Calculated properties

Task: estimate the vdW-DF3-opt2 result for the (101) facet of CuRu2Ti3 (space group P4/mmm) (8.7 Å film) (remark: doubtful: it includes the strain energy of another functional's geometry).
Answer: E_surf 2.8 J/m2